Calculated properties

When gaseous [LaCl3]2 is calculated with PBE0-D3(BJ), the minimum La-Cl distance from the central atom to a ligand is 2.559 Å, the largest La-Cl separation between central La and a ligand Cl is 2.799 Å, the intrinsic atomic orbital partial charge on the central lanthanum is 1.12 e, the q_Bader(La), central atom is 2.10 e and the interatomic distance between the two central atoms is 4.277 Å.